Computed values

| Compound | Space group | Functional | Pd2AgS3–Pt2AgS3 mixing energy (P-3m1 endmembers as reference) [meV per atom] |
|---|---|---|---|
| PdPtAgS3 | C2/m | TPSSh | -9.052 |